Calculated properties

[HSE06 on r²SCAN geometries] amorphous 1:3:2 indium-gallium-zinc oxide, H atom (neighbours Zn at 1.66 Å (which has 3 O), Ga at 1.69 Å (3 O); nearest O at 2.58 and 2.79 Å) at an O vacancy holding one H (charge 0; as H on metal; the missing O was bonded to 2 Ga and 1 Zn; nearest metals Ga at 1.7 Å, Ga at 1.8 Å, Zn at 2.0 Å, Ga at 3.5 Å and Zn at 3.6 Å) (remark: a learned potential made the glass; this form is never the stable one in HSE06): local s spin magnetization inside the PAW sphere = 0.048 electrons
[HSE06 on r²SCAN geometries] amorphous 1:1:4 indium-gallium-zinc oxide, In atom (neighbours O at 2.09, 2.13, 2.13, 2.14 and 2.18 Å; nearest metal Zn at 3.02 Å; 2.79 Å from the defect) at interstitial H (charge 0; as H on metal; nearest metals Zn at 1.7 Å, In at 2.0 Å, Zn at 2.7 Å, In at 2.8 Å and Zn at 3.2 Å) (remark: a learned potential made the glass; the structure isn't a minimum in HSE06; this form is never the stable one in HSE06): local s spin magnetization inside the PAW sphere = -0.002 electrons, spin-up minus spin-down p occupancy of the atom's PAW sphere = -0.003 electrons, d contribution to the atomic spin moment inside the PAW sphere = -0.001 electrons
[r2SCAN] amorphous GaZnO_x (Ga/Zn = 1/1), Zn atom (neighbours O at 1.86, 1.92 and 1.96 Å; H at 1.77 Å; nearest metal Zn at 3.06 Å; 1.77 Å from the defect) at interstitial H (charge 0; as H on metal; nearest metals Zn at 1.8 Å, Zn at 1.9 Å, Zn at 3.0 Å, Ga at 3.2 Å and Zn at 3.3 Å) (remark: a learned potential made the glass; the structure isn't a minimum in HSE06; this form is never the stable one in HSE06): local s spin magnetization inside the PAW sphere = -0.008 electrons, spin-up minus spin-down p occupancy of the atom's PAW sphere = 0.019 electrons, d contribution to the atomic spin moment inside the PAW sphere = 0.064 electrons
[r2SCAN] InGaZnO4 (amorphous, quench rate = 3 K/ps), H atom (neighbours Zn at 1.81 Å (which has 4 O), Zn at 1.88 Å (4 O); nearest O at 2.45 and 2.47 Å) with the most spin in its sphere at interstitial H (charge 0; as H on metal; nearest metals Zn at 1.8 Å, Zn at 1.9 Å, In at 2.5 Å, Ga at 2.8 Å and Zn at 3.4 Å) (remark: a learned potential made the glass; the structure isn't a minimum in HSE06; this form is never the stable one in HSE06): local s spin magnetization inside the PAW sphere = 0.214 electrons
[r2SCAN] amorphous InGaO_x (In/Ga = 1/1), In atom (neighbours O at 2.11, 2.19, 2.21, 2.24, 2.28, 2.50 and 2.53 Å; nearest metal In at 3.10 Å; 5.0 Å from the defect) at an O vacancy holding two H (charge +1; as H2; the missing O was bonded to 1 In and 2 Ga; nearest metals Ga at 1.8 Å, In at 2.1 Å, Ga at 3.0 Å, Ga at 3.0 Å and Ga at 3.2 Å) (remark: a learned potential made the glass; it may ionize in a larger cell; this form is never the stable one in HSE06): local s spin magnetization inside the PAW sphere = 0.006 electrons, spin-up minus spin-down p occupancy of the atom's PAW sphere = 0.002 electrons, d contribution to the atomic spin moment inside the PAW sphere = 0.000 electrons
[LAK on r²SCAN geometries] amorphous 2:1:3 indium-gallium-zinc oxide, O atom (neighbours Zn at 1.96 Å (which has 4 O), In at 2.06 Å (5 O), In at 2.20 Å (6 O), In at 2.23 Å (4 O); 2.74 Å from the defect) at an O vacancy (charge +1; the missing O was bonded to 2 In and 2 Zn; nearest metals Zn at 2.0 Å, In at 2.0 Å, In at 2.4 Å, Zn at 2.8 Å and In at 3.4 Å) (remark: a learned potential made the glass; it may ionize in a larger cell; this form is never the stable one in HSE06): local s spin magnetization inside the PAW sphere = 0.006 electrons, spin-up minus spin-down p occupancy of the atom's PAW sphere = 0.052 electrons
[r2SCAN] amorphous In-Ga-Zn oxide (In:Ga:Zn = 2:1:1), Zn atom (neighbours O at 1.92, 1.99, 2.02 and 2.19 Å; nearest metal Zn at 2.88 Å; 1.98 Å from the defect) at an O vacancy (charge +1; the missing O was bonded to 2 In and 2 Zn; nearest metals Zn at 1.9 Å, Zn at 2.0 Å, In at 2.4 Å, In at 2.5 Å and Ga at 3.3 Å) (remark: a learned potential made the glass; it may ionize in a larger cell; this form is never the stable one in HSE06): local s spin magnetization inside the PAW sphere = 0.015 electrons, spin-up minus spin-down p occupancy of the atom's PAW sphere = 0.011 electrons, d contribution to the atomic spin moment inside the PAW sphere = 0.006 electrons
[HSE06 on r²SCAN geometries] amorphous 5:1:6 indium-gallium-zinc oxide, In atom (neighbours O at 2.10, 2.11, 2.12, 2.14 and 2.18 Å; nearest metal Zn at 2.96 Å; 4.4 Å from the defect) at an O vacancy (charge +1; the missing O was bonded to 1 In and 3 Zn; nearest metals Zn at 1.8 Å, In at 2.0 Å, Zn at 2.5 Å, Zn at 2.8 Å and Zn at 3.7 Å) (remark: a learned potential made the glass; it may ionize in a larger cell; this form is never the stable one in HSE06): local s spin magnetization inside the PAW sphere = 0.002 electrons, spin-up minus spin-down p occupancy of the atom's PAW sphere = 0.000 electrons, d contribution to the atomic spin moment inside the PAW sphere = 0.000 electrons